DFT results

## HfTaFe₄ in F4̄3m, neutral point defect V_Ta, cell size N_atoms = 24
rSCAN results
mean density of states in a window of roughly ±0.4 eV centred on EF: 0.631 states/eV per atom
spin polarisation of the electronic states near the Fermi level: -5.99 %
maximum spin magnetic moment on a single atom: 2.404 μB

## Ra₂TeF₂ in I4/mmm, (100) slab, 8.9 Å slab
HLE16 results
E_vac − E_VBM: 3.06 eV